Crystal  Space group  System  Theory  Remark  Electron affinity χ [eV]
MgZn4S4Se  Imm2  (100) surface, 3.9 Å film  HSEsol  -  2.97
Cd3Hg2S3Se2  C2  (100) surface, 18.8 Å film  HSEsol  -  5.13
SrAuBiSe3  P21/m  (010) surface, 12.2 Å film  r2SCAN  -  4.10
Hg3ZnTe4  R3m  (11-20) surface, 11.3 Å film  r2SCAN  -  4.27
CoOsF6(11-20)  R-3  film thickness 10.4 Å  HSE06  -  6.29
α-PbCl2-type MnF2(010)  -  film thickness 10.5 Å  r²SCAN+rVV10  not the ground state  3.29
MgBeZnTe3(11-20)  P3m1  film thickness 8.5 Å  HISS+SOC  -  2.94
ScSbTe3(010)  Pnma  film thickness 8.4 Å  BEEF-vdW  -  4.37
In3Ga2As4Sb(11-20)  R3m  film thickness 6.4 Å  HISS  -  4.41
Be2HgZnTe4(11-20)  P3m1  film thickness 10.4 Å  vdW-DF3-opt1  -  3.83
CdGaSbSe(11-20)  R3m  film thickness 19.4 Å  HSE06  -  3.94
BaCu2HfSe4  I222  (001) surface, 4.2 Å film  r2SCAN  -  3.02